First-principles data

PBEsol gives ordered Si<sub>0.5</sub>Sn<sub>0.5</sub> in Cc, #9 an average distance from the Sn site to its 4 nearest neighbors of 2.701 Å.
PBEsol gives Ge<sub>2</sub>SnN<sub>4</sub> in Pm, #6 an average distance from the Sn site to its 4 nearest neighbors of 2.017 Å.
PBE gives SnGeN2 in P21/c an average distance from the Sn site to its 4 nearest neighbors of 2.504 Å.
PBE predicts that ordered Ge<sub>2.5</sub>Sn<sub>0.5</sub>N<sub>4</sub> in Pm, #6 has an average distance from the Sn site to its 4 nearest neighbors of 2.006 Å.
PBEsol predicts that GeSn2N4 in Pm has an average distance from the Sn site to its 4 nearest neighbors of 2.035 Å.
PBE gives SnO2 in C2/c an average distance from the Sn site to its 4 nearest neighbors of 2.015 Å.
PBE predicts that ordered Sn<sub>0.375</sub>Si<sub>0.625</sub> in C2/c, #15 has an average distance from the Sn site to its 4 nearest neighbors of 2.658 Å.
PBEsol predicts that SnCO<sub>4</sub> in P2, #3 has an average distance from the Sn site to its 4 nearest neighbors of 2.009 Å.
PBE gives ordered Ge<sub>0.75</sub>Sn<sub>0.25</sub> in Cm, #8 an average distance from the Sn site to its 4 nearest neighbors of 2.693 Å.
PBEsol predicts that Ge5Sn3 in Pm has an average distance from the Sn site to its 4 nearest neighbors of 2.633 Å.
PBEsol predicts that SnSi<sub>2</sub> in Cm, #8 has an average distance from the Sn site to its 4 nearest neighbors of 2.602 Å.
PBEsol predicts that Ge<sub>5</sub>Sn in P2/m, #10 has an average distance from the Sn site to its 4 nearest neighbors of 2.603 Å.
PBE predicts that ordered Ge<sub>0.8</sub>Sn<sub>0.2</sub> in C2/m, #12 has an average distance from the Sn site to its 4 nearest neighbors of 2.663 Å.
PBEsol predicts that SnSiO4 in P321 (on the lattice of GeSiO4) (remark: doubtful) has an average distance from the Sn site to its 4 nearest neighbors of 1.902 Å.